DFT results

transition-state theory on HSE06-D3(BJ)//r2SCAN+rVV10 predicts that the reaction [C6H6N]* + MoO2Cl2 → Cl* + [C6H6N]MoO2Cl at a full inhibitor layer of aniline (bound by aniline + NH2* → C6H6N* + NH3; 3.8 per nm²) on aminated (001) facet of monoclinic HfO$_2$ with bridge sites occupied by NH$_2$ at 3.8 groups/nm² and OH at 3.8 groups/nm² (1.06 nm² supercell, gas pressure 10 Pa) (remark: not checked against measurements; an unconfirmed saddle; the slab has a lower form; with estimated vibrations) has a log10 of the net rate per site in s⁻¹, ignoring competing reactions (250 °C) of -6.5, a log10 of the net rate per site in s⁻¹, ignoring competing reactions (400 °C) of -5.3 and a log10 of the net rate per site in s⁻¹, ignoring competing reactions (550 °C) of -4.4.

transition-state theory on ωB97M-V//r2SCAN+rVV10 gives the reaction [C9H21NO3Si]H* + HfCl4 → [C9H21NO3Si]HfCl3* + HCl at a full inhibitor layer of (3-aminopropyl)triethoxysilane (bound by APTES → SiC9H22NO3* + H*; 1.7 per nm²), less one molecule per cell, on a-Si$_3$N$_4$ slab terminated by NH$_2$ (4.3 nm⁻²) and NH (4.3 nm⁻²) (1.16 nm² supercell, gas pressure 10 Pa) (remark: not checked against measurements; its edge-sharing tetrahedra may be unusually reactive; no saddle was found; one patch of a glass that a learned potential made; the products lie above the transition state; the slab has a lower form; with estimated vibrations) a log10 of the net rate per site in s⁻¹, ignoring competing reactions (150 °C) of -9.3, a log10 of the net rate per site in s⁻¹, ignoring competing reactions (250 °C) of -4.3 and a log10 of the net rate per site in s⁻¹, ignoring competing reactions (350 °C) of -1.0.